Computed values

gas-phase dissociative electron attachment e⁻ + TiCp2Me → TiCpMe + Cp⁻ by r2SCAN-D4//ωB97X-D3(BJ) (remark: not checked against measurements) → thermodynamic threshold (T = 0 K) 2.25 eV